At the AM05 level, rubidium tetrachloropalladate(II) [P4/mmm] shows an atomic volume of 32 A^3/atom.
According to AM05, ordered Mg₀.₅Cd₀.₅O [R3m] (at 4 GPa) has an atomic volume of 14 A^3/atom.
As measured, unstrained MgTe (zincblende, F-43m) has a band gap of 3.4 eV (direct, low temperature). At the TASK level, zinc blende magnesium telluride (+2.4% biaxial strain in the (001) plane) shows a computed E_gap of 4.2 eV.
According to DFT-r2SCAN, Cl1 I1 Mg1 O2 Pb1 Sr1 [Cm] (on the lattice of SrPbCdO2ICl) has a computed E_gap of 3.4 eV.
According to DFT-PBEsol, ordered TaAs₁.₅P₀.₅ [P1] has a N(E) within ~0.4 eV of E_F of 0.124 states/eV per atom, a frequency of the highest optical mode at Γ in the computed cell of 365.0 cm^-1 and a ΔE_mix vs. C2/m TaP₂ and C2/m TaAs₂ of 8.200 meV/atom.
According to DFT-r2SCAN, LaNi4Ge [Cmmm] has a ρ(300 K) of 28 μΩ cm.
According to rSCAN, Ge1 Nb1 Ni1 [P4/nmm] (on the lattice of ZrNiGe) has a N(E) within ~0.2 eV of E_F of 0.789 states/eV per atom.
According to r²SCAN+rVV10, Mo2GeSi3 [C2] (on the lattice of Ti2GeSi3) has a N(E) within ~0.2 eV of E_F of 0.111 states/eV per atom.